Simulation summary

DFT-HSE06 gives an O vacancy with added 2 F near the interface of amorphous HfO2 on amorphous InGaZnO4 (2.0 Å into the amorphous InGaZnO4 from interface 2) (remark: one site in one model; a nearby site is lower; a lower state of another sort isn't counted; a lower structure may be missing; the defect moves or rebonds away from this site; not checked against measurements) a binding energy of 2 F relative to free atoms (positive = bound), in charge state +2 before and after of 6.56 eV, a −ΔE for the capture of 2 free F atoms, EF at the VBM of a-InGaZnO4 of 6.56 eV and an E_bind(2 F) referenced to free atoms, positive for binding, at EF = midgap of a-InGaZnO4 of 6.56 eV.
HISS predicts that an N vacancy with added 2 F near the interface of SiO2 on the polar faces of GaN (1.3 Å into the GaN from interface 1, the Ga face, (0001), of GaN against SiO2) (remark: one site in one model; the defect moves or rebonds away from this site; not checked against measurements) has a binding energy of 2 F relative to free atoms (positive = bound), in charge state +1 before and after of 9.25 eV.
DFT-r2SCAN gives a complex of one nitrogen vacancy and 2 fluorine atoms near the interface of Si3N4 on the polar surfaces of GaN (N-face (000-1) GaN/a-Si3N4 interface 2, 1.4 Å into the Si3N4) (remark: one site in one model; not checked against measurements) a binding energy of 2 F relative to free atoms (positive = bound), in charge state +1 before and after of 9.64 eV, a binding energy of 2 F relative to free atoms (positive = bound), in charge state 0 before and after of 9.79 eV, a binding energy of 2 F relative to free atoms (positive = bound), in charge state -1 before and after of 10.55 eV, an Eb relative to 2 isolated F atoms (Eb > 0 if bound), EF at the valence band maximum of GaN of 9.76 eV, an energy released on binding 2 free F atoms, EF at mid-gap of GaN of 9.64 eV and an energy released on binding 2 free F atoms, EF = E_CBM of GaN of 10.55 eV.
DFT-HSE06 gives an As vacancy complexed with 2 F near the Al2O3/As-terminated In0.5Ga0.5As(001) heterointerface (distance from interface 1 1.1 Å, within In0.5Ga0.5As, upper (001) face ending in As and adjoining Al2O3) (remark: one site in one model; not checked against measurements) a binding energy of 2 F relative to free atoms (positive = bound), in charge state +1 before and after of 10.89 eV, a binding energy of 2 F relative to free atoms (positive = bound), in charge state 0 before and after of 10.81 eV, a binding energy of 2 F relative to free atoms (positive = bound), in charge state -1 before and after of 11.23 eV, an Eb relative to 2 isolated F atoms (Eb > 0 if bound), EF at the valence band maximum of In0.5Ga0.5As of 10.55 eV, an energy released on binding 2 free F atoms, EF at mid-gap of In0.5Ga0.5As of 10.89 eV and an energy released on binding 2 free F atoms, EF = E_CBM of In0.5Ga0.5As of 10.89 eV.
DFT-HSE06 gives an O vacancy with added 2 F near the interface of amorphous HfO2 on amorphous SiO2 (model 2) (0.3 Å into the amorphous HfO2 from interface 1) (remark: one site in one model; a lower structure may be missing; not checked against measurements) a −ΔE for the capture of 2 free F atoms, EF at the VBM of a-HfO2 of 3.93 eV and an E_bind(2 F) referenced to free atoms, positive for binding, at EF = midgap of a-HfO2 of 9.48 eV.
HISS predicts that a regular Ge-Ge bond with 2 added F in the interfacial region of nitrided GeO2 on Ge(001) (depth in Ge = 1.1 Å, relative to interface 2) (remark: one site in one model; includes a wider rearrangement of the stack; not checked against measurements) has a binding energy of 2 F relative to free atoms (positive = bound), in charge state +2 before and after of 7.53 eV.
DFT-r2SCAN predicts that an O vacancy with added 2 F near the interface of SiO2 on Si0.75Ge0.25(001) strained to Si (5.6 Å into the amorphous SiO2 from interface 1) (remark: one site in one model; its depth differs with its charge; not checked against measurements) has a binding energy of 2 F relative to free atoms (positive = bound), in charge state 0 before and after of 11.44 eV, an Eb relative to 2 isolated F atoms (Eb > 0 if bound), EF at the valence band maximum of Si0.75Ge0.25 of 11.44 eV, an energy released on binding 2 free F atoms, EF at mid-gap of Si0.75Ge0.25 of 11.44 eV and an energy released on binding 2 free F atoms, EF = E_CBM of Si0.75Ge0.25 of 11.44 eV.